Calculated properties

1. silicon, Zn substitutional next to a Sb substitutional, charge 0, spin 1/2, about Cs symmetry, nucleus: Si with 4 Si at 2.36 to 2.37 Å, 2.36 Å from the atom with the most spin, mean of 2 alike: DD-PBE0 on HSE06 geometries (remark: probably depends on the cell's size; the isotropic part lacks core polarization) isotropic ²⁹Si hyperfine coupling a -4.67 MHz, axial ²⁹Si hyperfine coupling b (A∥ = a + 2b) -4.39 MHz